[HSE06] O vacancy near the amorphous Al₂O₃/amorphous InGa₃Zn₂O₈ interface, 1.6 Å into the amorphous InGa3Zn2O8 from interface 2, at a site bonded to 1 Ga + 2 Zn (remark: one site in one model; shallow levels aren't counted; includes a wider rearrangement of the stack; a lower structure may be missing): stable charge across the gap of amorphous InGa3Zn2O8 = 2 e